Within DFT-PBEsol, PtSe [P42/mmc, no. 131] is found to have a N(E) within ~0.2 eV of EF of 0.175 states/eV per atom, a mean magnitude of the group velocity on the Fermi surface of 2.158 10⁵ m/s, a G_VRH of 23.07 GPa, a Hill-averaged Young's modulus of 65.06 GPa, a second-order elastic constant C11 of 164.1 GPa and a second-order elastic constant C12 of 57.03 GPa.